{"formula": "α-Al2O3", "sg": "R-3c", "case": "C on Al's site next to N on O's site, charge +1, spin 1/2, about C1 symmetry, nucleus: Al with 5 O at 1.76 to 2.06 Å and 1 N at 2.13 Å, 2.13 Å from the atom with the most spin", "xc": "DD-PBE0 on HSE06 geometries", "remark": "this charge is never the stable one; the isotropic part lacks core polarization", "isotropic ²⁷Al hyperfine coupling a [MHz]": -11.1, "axial ²⁷Al hyperfine coupling b (A∥ = a + 2b) [MHz]": 0.58}